r²SCAN+U run on LiMoO2 in R-3m finished: calculated least direct gap = 3.56 eV